[HISS] monoclinic HfO2 (P2_1/c, no. 14), sodium incorporated on the hafnium sublattice, total magnetic moment 1 μB for q = -2 and 0 μB for q = -3 (remark: one charge is never the lowest (negative U)): configuration coordinate displacement ΔQ for the -2/-3 transition = 3.54 amu^½ Å, maximum atomic displacement between charge states -2 and -3 = 0.25 Å
[HSE06] beta-Si3N4, selenium incorporated on the nitrogen sublattice, N site, CN = 3 (Si), d_avg = 1.73 Å, M = 1 μB (q = 0), 0 μB (q = -1) (remark: one charge is never the lowest (negative U)): configuration coordinate displacement ΔQ for the 0/-1 transition = 2.24 amu^½ Å, maximum atomic displacement between charge states 0 and -1 = 0.38 Å
[HISS] monoclinic InGaZnO4 (P2/m, no. 10), pair made of aluminum incorporated on the zinc sublattice and a vacant oxygen site, cation-ordered model, O sublattice site surrounded by 2 Ga + 2 Zn at 2.03 Å on average, spin moment 1 μB at charge +2 and 0 μB at charge +1, higher-energy local minimum at charge +2 (remark: one charge is never the lowest (negative U); the pair isn't bound at some charges): configuration coordinate displacement ΔQ for the +2/+1 transition = 5.29 amu^½ Å, maximum atomic displacement between charge states +2 and +1 = 0.29 Å
[HISS] alpha-quartz SiO2, phosphorus incorporated on the oxygen sublattice, total spin moment of 1 μB in the +4 charge state and 0 μB in the +3 charge state, with a metastable structure in the +3 charge state (remark: it has rearranged away from the named sites; one charge is never the lowest (negative U); a lower electronic state was found; an unsure charge correction): configuration coordinate displacement ΔQ for the +4/+3 transition = 2.48 amu^½ Å, maximum atomic displacement between charge states +4 and +3 = 0.25 Å
[HSE06] Si, nitrogen at an interstitial site, total magnetic moment 0 μB for q = +1 and 1 μB for q = 0: configuration coordinate displacement ΔQ for the +1/0 transition = 1.89 amu^½ Å, maximum atomic displacement between charge states +1 and 0 = 0.33 Å
[DD-r²SCAN] 4H-SiC (P63mc), interstitial Ti, net spin 0 μB at charge +4 and 1 μB at charge +3 (remark: an unsure charge correction): configuration coordinate displacement ΔQ for the +4/+3 transition = 1.16 amu^½ Å, maximum atomic displacement between charge states +4 and +3 = 0.12 Å
[r²SCAN] sinoite (Si2N2O), hydrogen at an interstitial site, total magnetic moment 1 μB for q = 0 and 0 μB for q = -1 (remark: one charge is never the lowest (negative U)): configuration coordinate displacement ΔQ for the 0/-1 transition = 3.56 amu^½ Å, maximum atomic displacement between charge states 0 and -1 = 1.42 Å
[HISS] monoclinic ZrO2 (P2_1/c, no. 14), rhenium incorporated on the zirconium sublattice, total spin moment of 2 μB in the -1 charge state and 1 μB in the -2 charge state, with a metastable structure in the -1 charge state (remark: one charge is never the lowest (negative U); the spin is unsure): configuration coordinate displacement ΔQ for the -1/-2 transition = 5.38 amu^½ Å, maximum atomic displacement between charge states -1 and -2 = 0.37 Å
[DD-r²SCAN] zinc-blende SiGe (F-43m), interstitial Si, an ordered alloy, net spin 1 μB at charge +1 and 0 μB at charge 0 (remark: one charge is never the lowest (negative U)): configuration coordinate displacement ΔQ for the +1/0 transition = 5.31 amu^½ Å, maximum atomic displacement between charge states +1 and 0 = 0.69 Å
[HSE06] wurtzite GaN (P63mc), Mo on Ga's site, net spin 0 μB at charge +3 and 1 μB at charge +2: configuration coordinate displacement ΔQ for the +3/+2 transition = 1.24 amu^½ Å, maximum atomic displacement between charge states +3 and +2 = 0.07 Å
[r²SCAN] Ge, substitutional nickel, total magnetic moment 2 μB for q = 0 and 1 μB for q = -1 (remark: the spin is unsure): configuration coordinate displacement ΔQ for the 0/-1 transition = 2.98 amu^½ Å, maximum atomic displacement between charge states 0 and -1 = 0.15 Å
[HSE06] an O vacancy near the interface of SiO2 on GaN(1-100), 3.5 Å into the amorphous SiO2 from interface 2, at a site bonded to 2 Si (remark: one site in one model; a metastable level; this method missed its lab check; includes rebonding): configuration coordinate displacement ΔQ for the +1/0 transition = 10.5 amu^½ Å
[HISS] alpha-Al2O3, vacant oxygen site, total magnetic moment 1 μB for q = +1 and 0 μB for q = 0: configuration coordinate displacement ΔQ for the +1/0 transition = 1.93 amu^½ Å, maximum atomic displacement between charge states +1 and 0 = 0.22 Å
[HSE06] interstitial H near the interface of monoclinic HfO2(001) on amorphous SiO2, 6.3 Å into the amorphous SiO2 from interface 1, bonded to 1 O at charge +1, bonded to 1 Si at charge -1 (remark: one site in one model; its depth differs with its charge; this method missed its lab check; includes rebonding): configuration coordinate displacement ΔQ for the +1/-1 transition = 9.6 amu^½ Å
[HSE06] Ga on Hf's site near the interface of amorphous HfO2 on amorphous InGaZn4O7, 6.1 Å into the amorphous HfO2 from interface 1, at a site bonded to 7 O (remark: one site in one model; a metastable level; includes a wider rearrangement of the stack; this method missed its lab check; includes rebonding): configuration coordinate displacement ΔQ for the +1/0 transition = 22.3 amu^½ Å
[HSE06] β-Ga2O3 (C2/m), vacancy of O, on the O site with 3 Ga neighbours at a mean 1.91 Å, net spin 0 μB at charge +2 and 1 μB at charge +1, in a metastable form at charge +2 (remark: one charge is never the lowest (negative U)): configuration coordinate displacement ΔQ for the +2/+1 transition = 9.08 amu^½ Å, maximum atomic displacement between charge states +2 and +1 = 1.02 Å
[DD-r²SCAN] InP, iridium incorporated on the indium sublattice, total magnetic moment 1 μB for q = +1 and 2 μB for q = 0 (remark: the spin is unsure): configuration coordinate displacement ΔQ for the +1/0 transition = 2.44 amu^½ Å, maximum atomic displacement between charge states +1 and 0 = 0.11 Å
[HSE06] an O vacancy near the interface of Hf0.5Zr0.5O2/SiO2 on Si(001), 2.6 Å into the amorphous SiO2 from interface 3, the second interface of SiO2 with Hf0.5Zr0.5O2, at a site bonded to 1 Hf + 1 Si (remark: one site in one model; this method missed its lab check): configuration coordinate displacement ΔQ for the +2/+1 transition = 5.9 amu^½ Å